Calculated properties

Calculations on Si–N bond cleavage by aqueous H$_2$F$_3$⁻ in the silicon nitride cluster model Si(NHSiH$_3$)(NH$_2$)$_2$-NHSiH$_3$ (3 added explicit waters, c(etchant) = 1 mol/L, along the associative path) with ωB97M-V/SMD//B3LYP-D4 (remark: this method missed its lab check) yield an electronic energy of the post-reactive complex measured from the reactants at infinite separation of -166.1 kJ mol⁻¹. With ωB97M-V/SMD//B3LYP-D4, we obtain for the splitting of SiH(OH)$_2$-H at the Si-H bond by F⁻ under aqueous conditions (3 added explicit waters, c(etchant) = 1 mol/L, along the associative path) (remark: this method missed its lab check) an electronic energy of the post-reactive complex measured from the reactants at infinite separation of -104.8 kJ mol⁻¹.